DFT results

With PBEsol, we obtain for post-perovskite CaRhO3 an a-axis resistivity at 300 K of 110 μΩ cm, a 300 K resistivity in the b direction of 1600 μΩ cm and a resistivity parallel to c at 300 K of 87 μΩ cm.
With PBEsol, we obtain for Sc6InSn (space group P4/mmm) an a-axis resistivity at 300 K of 41 μΩ cm and a resistivity parallel to c at 300 K of 46 μΩ cm.